tetragonal Cd2HgMgTe4 (space group #121), neutral Cd self-interstitial, 40-atom cell, from the pure elements | PET-OMAD-S+D3(BJ) (machine-learned potential) | formation enthalpy: 1.28 eV
Fe7Pt3Ni2 (space group P2/m), neutral O interstitial, 24-atom cell, from the pure elements | N12 (remark: doubtful: it includes the strain energy of another functional's geometry) | formation enthalpy: -1.47 eV
orthorhombic FrRbSb3 (space group #69), neutral vacant Fr site, 30-atom cell, from the pure elements | PET-MAD-S 1.6 (machine-learned potential) | formation enthalpy: 1.84 eV
TiAgAl2 (space group I-4m2), neutral Ti vacancy, 36-atom cell, from the pure elements | r2SCAN | formation enthalpy: 1.49 eV
tetragonal FeNi14Si (space group #123), neutral antisite Si on the Ni sublattice (site 3 of 5), 32-atom cell, from the pure elements | PET-OMat-S (machine-learned potential) | formation enthalpy: -1.57 eV
monoclinic SeTeZn2 (space group #8), neutral vacant Te site (site 1 of 3), 36-atom cell, from the pure elements | SevenNet-l3i5 (machine-learned potential) | formation enthalpy: 2.85 eV
cubic Ag3HfS4 (space group #215), neutral antisite Ag on the Hf sublattice, 32-atom cell, from the pure elements | PBEsol | formation enthalpy: 6.43 eV
rhombohedral CuLa2Si (space group #160), neutral interstitial O, 32-atom cell, from the pure elements | HSE06 (remark: doubtful: it includes the strain energy of another functional's geometry) | formation enthalpy: -5.89 eV
tetragonal Au2Cu2Sn (space group #127), neutral vacant Sn site, 30-atom cell, from the pure elements | PET-OMat-S (machine-learned potential) | formation enthalpy: 1.03 eV
tetragonal HfInRu2 (space group #123), neutral vacant Hf site, 32-atom cell, from the pure elements | r2SCAN+D3(BJ)-ATM | formation enthalpy: 5.53 eV
hexagonal SnTe8Zr3 (space group #186), neutral interstitial Ar, 24-atom cell, from the pure elements | PBEsol | formation enthalpy: 1.95 eV
rhombohedral S6TeZn7 (space group #160), neutral vacant S site (site 6 of 6), 42-atom cell, from the pure elements | BEEF-vdW (remark: doubtful: it includes the strain energy of another functional's geometry) | formation enthalpy: 3.09 eV
tetragonal Pb3Se4Sn (space group #139), neutral interstitial Li, 32-atom cell, from the pure elements | HSE06 | formation enthalpy: -0.36 eV
Zr3Ti3GeSi2 (space group P31m), neutral Ti vacancy, 27-atom cell, from the pure elements | PET-MAD-S 1.6 (machine-learned potential) | formation enthalpy: 2.19 eV
hexagonal B6ScV2 (space group #191), neutral vacant vanadium site, 27-atom cell, from the pure elements | PBEsol | formation enthalpy: 4.17 eV
tetragonal CuTi2W (space group #123), neutral interstitial O, 32-atom cell, from the pure elements | mBEEF (remark: doubtful: it includes the strain energy of another functional's geometry) | formation enthalpy: -3.69 eV
tetragonal MnRh5Se8 (space group #119), neutral interstitial H, 28-atom cell, from the pure elements | r2SCAN (remark: doubtful: it includes the strain energy of another functional's geometry) | formation enthalpy: -0.15 eV
monoclinic AlB4Ga3N8 (space group #8), neutral vacant N site (site 5 of 6), 32-atom cell, from the pure elements | rVV10 | formation enthalpy: 2.20 eV
Mg3GeSi4N8 (space group C2), neutral N vacancy (site 3 of 4), 32-atom cell, from the pure elements | mBEEF (remark: doubtful: it includes the strain energy of another functional's geometry) | formation enthalpy: 4.62 eV
orthorhombic ClLaSe (space group #62), neutral vacant La site, 24-atom cell, from the pure elements | rSCAN (remark: doubtful: it includes the strain energy of another functional's geometry) | formation enthalpy: 9.01 eV
tetragonal Ni3PtSi4Zr2 (space group #115), neutral antisite Zr on the Si sublattice (site 2 of 3), 40-atom cell, from the pure elements | PBEsol | formation enthalpy: 2.31 eV
hexagonal AlCu3Ti2 (space group #194), neutral antisite Al on the Ti sublattice, 36-atom cell, from the pure elements | rVV10 (remark: doubtful: it includes the strain energy of another functional's geometry) | formation enthalpy: -0.23 eV
orthorhombic Mo2Ta2W (space group #42), neutral antisite Ta on the W sublattice, 35-atom cell, from the pure elements | BEEF-vdW (remark: doubtful: it includes the strain energy of another functional's geometry) | formation enthalpy: -0.08 eV
Y4AsSe3 (space group Pm-3m), neutral As interstitial, 32-atom cell, from the pure elements | HSE06 (remark: doubtful: it includes the strain energy of another functional's geometry) | formation enthalpy: 2.35 eV
tetragonal YOCl (space group P4/nmm), neutral Li interstitial, 24-atom cell, from the pure elements | PET-OMat-S (machine-learned potential) | formation enthalpy: 1.18 eV
In2AlTe4 (space group I-42m), neutral Al interstitial, 28-atom cell, from the pure elements | optB86b-vdW (remark: doubtful: it includes the strain energy of another functional's geometry) | formation enthalpy: 0.98 eV
orthorhombic Cu5Pd3 (space group #65), neutral vacant Pd site (next to 8 Cu and 4 Pd), 32-atom cell, Cu-rich | r2SCAN | formation enthalpy: 1.14 eV
tetragonal AsPt5Y (space group #123), neutral vacant Pt site (10-fold site), 28-atom cell, from the pure elements | rev-vdW-DF2 (remark: doubtful: it includes the strain energy of another functional's geometry) | formation enthalpy: 1.13 eV
trigonal SSe7Sn2Ti2 (space group #156), neutral vacant Se site (site 3 of 7), 36-atom cell, from the pure elements | PET-MAD-S 1.6+D3(BJ) (machine-learned potential) | formation enthalpy: 1.47 eV
orthorhombic Fe5NiPt6 (space group #65), neutral antisite Fe on the Pt sublattice (next to 6 Fe, 2 Ni and 4 Pt), 36-atom cell, from the pure elements | r2SCAN+rVV10 (remark: doubtful: it includes the strain energy of another functional's geometry) | formation enthalpy: 0.70 eV
orthorhombic FeNa2Se2 (space group #72), neutral Fe self-interstitial, 30-atom cell, from the pure elements | vdW-DF2 (remark: not the ground state; doubtful: it includes the strain energy of another functional's geometry) | formation enthalpy: 2.37 eV
orthorhombic AsLa2Pd (space group #63), neutral vacant As site, 32-atom cell, from the pure elements | r2SCAN | formation enthalpy: 4.11 eV